{"compound": "AlSb", "space_group": "F-43m", "system": "recoiling Sb atom, bonded to 4 Al, 144-atom cell at 0 K, kicked along [-0.08 -1 -0.75], 33° from pointing at a bonded neighbour, on a line that passes 0.7 Å from the Sb atom 4.3 Å ahead", "method": "r²SCAN molecular dynamics", "farthest excursion of the struck atom (after a recoil of 6.91 eV) [Å]": 1.93, "farthest excursion of the struck atom (after a recoil of 8.29 eV) [Å]": 2.16, "farthest excursion of the struck atom (after a recoil of 9.95 eV) [Å]": 2.35, "farthest excursion of the struck atom (after a recoil of 11.9 eV) [Å]": 2.54, "farthest excursion of the struck atom (after a recoil of 14.3 eV) [Å]": 2.77, "farthest excursion of the struck atom (after a recoil of 17.2 eV) [Å]": 3.01}